Computed values

With r²SCAN+rVV10, we obtain for the etch step *TaOF + *F → TaOF2(g) (the Ta is an adatom, and takes F from the terrace) on Ta(110) with 0.8 F/nm² on the terrace (cell area 1.23 nm²) a net Bader charge on the reacting F atom at the saddle point of -0.80 e. Calculations on one Y atom on free-standing monolayer 1H-MoTe2 with one Mo vacancy with r²SCAN+rVV10 (remark: this method missed its lab check) yield an E_bind at the most favourable binding site, free-atom reference, positive when bound of 8.93 eV, an energy at the top of the pass-through barrier, relative to the atom far from the sheet of -4.29 eV, an energy at the most stable site relative to bulk Y of -4.59 eV, an energy at the through-sheet saddle point with respect to bulk yttrium of 0.05 eV, an energy of the lowest-energy site referenced to the adatom on the pristine sheet of -6.91 eV and a relative energy of the pass-through transition state (zero: adatom on pristine sheet) of -2.27 eV. With B2GP-PLYP-D3(BJ)//ωB97X-D3(BJ), we obtain for the gas-phase dissociative ionization of WCl₅(thf) forming atomic Cl⁺ and the neutral THF adduct WCl₄(thf) plus 2 e⁻ (thf: tetrahydrofuran) (remark: not checked against measurements) a reaction threshold energy from thermochemistry at 0 K of 15.81 eV. With optB88-vdW//rev-vdW-DF2, we obtain for CH3CH2OH adsorbed on Mo(110) precovered with 2.3 acac per nm² (1.75 nm² cell, acac: acetylacetonate) (remark: the same calculation in rev-vdW-DF2 missed its lab check on clean surfaces; the layer has a lower arrangement that the search missed; the clean surface's cell may differ in width) a change in adsorption energy relative to the clean surface (positive = weaker binding) of 0.05 eV. Calculations on NH₃* → NH₂* + H* on Cp-precovered Ir(211) (1.6 Cp/nm²) (A = 1.82 nm²) with harmonic transition-state theory on r²SCAN+rVV10//rev-vdW-DF2 (remark: the same calculation in rev-vdW-DF2 missed its lab check on clean surfaces' barriers) yield a log10(k1/s⁻¹), forward step, T = 200 °C of 3.6, a log10(k1/s⁻¹), forward step, T = 300 °C of 5.2, a log10(k1/s⁻¹), forward step, T = 400 °C of 6.4 and a log10(k_rev/s⁻¹) at 300 °C, per site at unit coverages of -1.9. Calculations on an excess boron atom in a-Ta₂N (in one cell, at the highest saddle of the easiest endless path, with nearby atoms N 1.55, Ta 2.19, Ta 2.20, Ta 2.31, Ta 2.33, Ta 2.34, Ta 2.77 Å away, without zero-point energy) with PBEsol on rescaled r²SCAN geometries (remark: not checked against measurements; a most stable site has a host atom moved to another place, and a lower one may have been missed; an unconverged hop may be higher; for H in metallic glasses such barriers are mostly above the measured ones; a learned potential made the glass) yield an activation barrier for diffusion of 2.77 eV. With HSE06 on r²SCAN geometries, we obtain for an O atom (neighbours In at 2.17 Å (which has 4 O), In at 2.18 Å (5 O), In at 2.19 Å (6 O), In at 2.33 Å (6 O); 3.61 Å from the defect) at an O vacancy holding two H (charge 0; as two H on metals; the missing O was bonded to 2 In and 1 Zn; nearest metals Zn at 1.9 Å, In at 2.2 Å, In at 2.4 Å, Zn at 3.2 Å and In at 3.4 Å) in amorphous In-Zn oxide (In:Zn = 5:1) (remark: such values missed their lab check; a learned potential made the glass; the structure isn't a minimum in HSE06) a C_Q(¹⁷O) of 2.42 MHz and a quadrupole asymmetry parameter η of 0.64. Calculations on an In atom (bonded to 6 O at 2.14 to 2.27 Å) in amorphous In2O3 (defect-free, quenched sample 7) with HSE06 on r²SCAN geometries (remark: such values missed their lab check, which had only other elements; a learned potential made the glass) yield a ¹¹⁵In quadrupole coupling C_Q (eQV_zz/h) of 128 MHz. Calculations on the gas-phase insertion NbCl5 + SiHCl → Nb(SiHCl2)Cl4 with ωB97M-V//ωB97X-D3(BJ) (remark: this method missed its lab check on transition metals' reaction enthalpies; an atom bridges the metal and another atom in the product) yield a heat of reaction ΔH at 298 K of -192.6 kJ mol⁻¹, a Gibbs free energy change for the reaction at 100 °C and 1 bar of -132.2 kJ mol⁻¹, a Gibbs free energy change for the reaction at 200 °C and 1 bar of -115.6 kJ mol⁻¹, a Gibbs free energy change for the reaction at 300 °C and 1 bar of -99.0 kJ mol⁻¹ and a Gibbs free energy change for the reaction at 400 °C and 1 bar of -82.5 kJ mol⁻¹. Calculations on an Au-for-Ba substitution in tetragonal BaTiO₃ with r²SCAN with HSE06 band edges (remark: the perfect host is probably unstable at 0 K; a further charge may be stable; this method missed its lab check) yield a maximum stable charge state of 1 e and a minimum stable charge q_min of -1 e. With optB88-vdW//rev-vdW-DF2, we obtain for NiCp(NO) adsorbed on Ni-terminated δ-Ni2Si(100) (axes b < a < c) precovered with 15.3 Si per nm² (1.05 nm² cell) (remark: the same calculation in rev-vdW-DF2 missed its lab check on clean surfaces; an adsorbate's ring lies on the surface, and has nearly left its metal; it binds differently on the clean surface) a change in adsorption energy relative to the clean surface (positive = weaker binding) of 0.13 eV. Calculations on near-interfacial V_O defect with one N atom added, a-SiO₂ on a-InGaZnO₄ (distance from interface 2 into the amorphous InGaZnO₄: 6.3 Å) with HISS (remark: one site in one model; an unsure charge correction; a lower structure may be missing; includes a wider rearrangement of the stack; not checked against measurements) yield a binding energy Eb referenced to an isolated N atom, positive for a bound state, with the defect charge unchanged at +2 of 2.11 eV. With DFT-r2SCAN, we obtain for cubic CoAl in Pm3̄m (biaxial tension, εxx = εyy, σzz = 0, z ⊥ (111)) (remark: run without spin, though a magnetic state lies lower at the highest stress) a d(Co–Al) of the most stretched bond at biaxial strain ε = 10% of 2.653 angstrom, a d(Co–Al) of the most stretched bond at biaxial strain ε = 12% of 2.697 angstrom, a d(Co–Al) of the most stretched bond at biaxial strain ε = 14% of 2.740 angstrom, a d(Co–Al) of the most stretched bond at biaxial strain ε = 16% of 2.783 angstrom, a d(Co–Al) of the most stretched bond at biaxial strain ε = 18% of 2.827 angstrom and a d(Co–Al) of the most stretched bond at biaxial strain ε = 20% of 2.871 angstrom. With transition-state theory on r²SCAN+rVV10, we obtain for an isolated O adatom on Al(110) (remark: this method missed its lab check on barriers) a rate constant k_hop(25 °C) per path, easiest direction of 0.0014 s⁻¹, a rate constant k_hop(100 °C) per path, easiest direction of 2.1 s⁻¹, a rate constant k_hop(250 °C) per path, easiest direction of 8800 s⁻¹ and a rate constant k_hop(400 °C) per path, easiest direction of 910000 s⁻¹. Calculations on an O atom (bonded to 3 In and 1 Zn at 2.00 to 2.31 Å) in In-Zn-O in the amorphous phase (In:Zn at. ratio 1:1) (quenched, defect-free, sample ID 7) with DFT-r2SCAN (remark: such values missed their lab check; a learned potential made the glass) yield a C_Q(¹⁷O) of 2.84 MHz and a quadrupole asymmetry parameter η of 0.67. With HSE06 on r²SCAN geometries, we obtain for a Zn atom (bonded to 4 O at 1.90 to 2.03 Å) in amorphous Ga-Zn oxide (Ga:Zn = 2:1) (defect-free, quenched sample 7) (remark: such values missed their lab check; a learned potential made the glass) a ⁶⁷Zn quadrupolar coupling constant C_Q of 24.6 MHz. Calculations on vacancy-mediated migration of Mo in cubic OsAl in Pm3̄m (starting from an Mo_Os–V_Os pair, whose minimum-energy arrangement puts Mo on the Al sublattice) with DFT-r2SCAN yield a net atomic charge of Mo from Bader analysis, lowest-energy state of 0.75 e, a local magnetic moment on Mo in the most stable configuration of 0 μB, a ΔV_rel (ground state) of 2.8 Å^3, a shortest Mo-Os distance in the lowest-energy state of 2.53 angstrom and a shortest Mo-Al distance in the lowest-energy state of 2.71 angstrom. With r²SCAN ΔSCF on r²SCAN+rVV10 geometries, we obtain for a surface Ti atom (bonded to 7 Si, and to O of the adsorbate; level with the adsorbate-free surface's top heavy atom) beside intact adsorbed HCHO on pristine C54 TiSi₂(001) (coverage 0.64 × 10¹⁴ cm⁻²) (remark: its lab check passed, but had no case like this; the thin slab distorts; the surface is metastable, as it has a lower form; its calibration, in a metal, may not carry over) a binding energy of the Ti 2p3/2 photoemission line (zero at the Fermi level, calibrated using one measured line) of 453.93 eV. Calculations on a freestanding 0.76 nm thick membrane with (111) surface orientation, made of cubic CoSi in P2₁3 (H-covered top face (3 atoms per nm², ordered), Co termination cut 0.71 Å above the next Si layer, opposite face unlike it, 12 atomic planes) with DFT-r2SCAN (remark: this method missed its lab check on elements' work functions; magnetic here, unlike the bulk, perhaps spuriously) yield a WF (avg. of top and bottom faces) of 4.83 eV. With r²SCAN molecular dynamics, we obtain for one impact of a neutral 50 eV Ar atom on clean Ge(100) surface with the p(2×2) buckled-dimer reconstruction (impinging normally, impact parameters 0.78 Å (Ge, 3.0 Å below the top) and 1.28 Å (Ge, 4.4 Å below the top), slab 0 K) (remark: one trajectory, not a mean) a largest depth attained by Ar along the inward normal from the uppermost host atom (negative above it) of 4.37 angstrom, a closest-approach distance r_min of the projectile to any germanium atom of 1.44 angstrom and a peak recoil kinetic energy of any single Ge atom in the slab of 16.20 eV. With RPBE, we obtain for a single Co adatom on Co(0001) at an Cl coverage of 0.25 ML (remark: the adatom is only metastable, as it can enter the surface; the adatom is metastable, as it's lower once it enters or rearranges the surface; the added element's arrangement is assumed) a minimum adatom–Cl distance in the ground-state adsorption geometry of 2.20 angstrom, a had at the global-minimum site (zero at the clean surface's outermost atom) of -0.04 angstrom, a net Bader charge at the lowest-energy adsorption site of 0.53 e and an unsigned Hirshfeld spin moment of the adatom in its ground-state adsorption site of 1.88 μB. With r²SCAN+rVV10, we obtain for one Ar atom in a-Y₂O₃ (saddle point at a single cell's diffusion bottleneck, whose center is 1.69 Å from the closest atom of the guest-free glass, closest contact d(Ar–O) = 2.68 Å) (remark: a learned potential made the glass; bonds of the glass change; what the saddle joins is unconfirmed; a lower path may be missing; the top is approximate, as no saddle converged) a Bader topological charge of Ar of -0.07 e, a maximum atomic displacement of the glass of 1.33 angstrom, a glass deformation energy E_def of 2.42 eV and a residual deformation energy of the host after guest removal of 0.56 eV. With RPBE, we obtain for a lone Rh adatom at a square-microfaceted A step on Os(0001) (remark: the same calculation in r2SCAN+rVV10 missed its lab check on barriers) an upper-terrace diffusion barrier (hopping) of 0.544 eV, a barrier to adatom hopping along the ascending step edge, on the lower terrace side of 1.030 eV, a barrier for adatom descent by rolling over the step edge, from the upper-edge site of 0.646 eV, an ES barrier for descent by hopping, E_saddle(step) − E_saddle(terrace) of -0.150 eV, an Eex for descent of the step (from the upper edge) of 1.271 eV and an EES (exchange), descent saddle relative to terrace saddle of 0.475 eV. Calculations on Re_6/hydroxylated α-Al₂O₃(0001) with 15.3 μ-OH per nm² (minimum-energy piled-up or vertical arrangement) with r²SCAN+rVV10 yield a minimum Re–Re distance within the cluster of 2.39 angstrom, a nearest-neighbor distance to a surface O atom of 2.23 angstrom, an overall charge state of the cluster from Bader charge analysis of 0.09 e, a ms of the cluster (Hirshfeld, net) of 1.7 μB and an energy to detach the cluster from the support with its shape held frozen (positive if bound) of 3.58 eV. With HSE06 on r²SCAN geometries, we obtain for an O atom (bonded to 4 Zn at 1.94 to 2.16 Å) in Ga-Zn-O in the amorphous phase (Ga:Zn at. ratio 1:5) (quenched, defect-free, sample ID 3) (remark: such values missed their lab check; a learned potential made the glass) a C_Q(¹⁷O) of 2.15 MHz. With r²SCAN on r²SCAN+rVV10 geometries, we obtain for the reaction Zr-O + NH3 → Zr-NH2 + H-O of one molecule with one Zr-O bond in a-ZrSiO₄ (one site selected for a low-lying transition state and product, d(Zr–O) = 1.93 Å, ∠Zr–O–Zr = 116°, attacked Zr with 7 O neighbors, leaving O with 2 Zr) (remark: the same calculation in r2SCAN+rVV10 missed its lab check on reaction energies; a learned potential made the glass; other bonds change too; the search is unsure in glasses with a metal; the attacked bond doesn't fully break) a reaction energy relative to the gas-phase molecule and the pristine glass (negative = exothermic) of -0.47 eV. With DFT-PBEsol, we obtain for polar orthorhombic (Pca21) Hf0.5Zr0.5O2 with Al on 3.12% of the cation sites and P on 3.12% of the cation sites (stress-free, one quasi-random Hf15Zr15AlPO64 cell, single domain, axis 1 the long one and 3 along the polarization as counted from fluorite) (remark: not checked against measurements) a piezoelectric modulus e33 of -1.33 C/m², a piezoelectric modulus e31 of -1.58 C/m², a piezoelectric modulus e32 of -1.42 C/m², a piezoelectric modulus e15 of -0.28 C/m² and a piezoelectric modulus e24 of 0.61 C/m². With r²SCAN on HSE06 geometries, we obtain for a vacant N site next to an In-for-Ga substitution in wurtzite GaN in P6₃mc (charge 0, spin 1/2, about Cs symmetry, nucleus: Ga with 4 N at 1.93 to 1.95 Å, 3.14 Å from the atom with the most spin) (remark: the isotropic part lacks core polarization; in a test radical the isotropic part was over 25% off the all-electron value) an isotropic hf interaction constant a of ⁶⁹Ga of 81.3 MHz and an axial hyperfine coupling constant b of ⁶⁹Ga (with A∥ = a + 2b) of 5.18 MHz. With RPBE//rev-vdW-DF2, we obtain for *CH₂C(OH)CHCO → *CH₂C(O)CHCO + *H over Pt(111) (remark: not checked against measurements) a reaction energy relative to isolated adsorbed species, without coadsorbate interactions of 0.30 eV. Calculations on a Ta-for-Zr substitution next to a Si-for-Zr substitution in m-ZrO₂ (charge 0, spin 1/2, about C1 symmetry, nucleus: Ta with 7 O at 1.95 to 2.27 Å, part of the defect, 3.74 Å from the atom with the most spin) with DD-PBE0 on HSE06 geometries (remark: transition-metal guests' couplings missed their lab check; this charge is never the stable one; the isotropic part lacks core polarization) yield an axial component b of the ¹⁸¹Ta hyperfine tensor (A∥ = A_iso + 2b) of -1.09 MHz. With rev-vdW-DF2 on r²SCAN+rVV10 geometries, we obtain for the reaction Hf-O + H2 → Hf-H + H-O of one molecule with one Hf-O bond in a-Hf₂Si₂O₅N₂ (one scissile bond of 2.21 Å selected for a low-lying transition state, with 6 O around the target Hf and 3 Hf around the leaving O, whose other bonds are at 99° and 137° to it) (remark: not checked against measurements; a learned potential made the glass; the search is unsure in glasses with a metal) a reactant complex energy with respect to the isolated molecule and the empty glass of -0.16 eV. Calculations on an O atom (bonded to 1 In, 2 Ga and 1 Zn; 2.76 Å from the defect) at interstitial H (charge -1; as a hydroxyl; nearest metals Zn at 2.4 Å, Ga at 2.5 Å, Ga at 2.5 Å, Ga at 2.6 Å and Zn at 3.3 Å) in amorphous multicomponent oxide with In, Ga and Zn cations in a mole ratio of 2:1:3 with LAK on r²SCAN geometries (remark: such values missed their lab check; a learned potential made the glass; metals trap two of the electrons, and in HSE06 such forms are almost never as stable as charge +1; includes a lasting rearrangement of the glass) yield a C_Q(¹⁷O) of -4.02 MHz.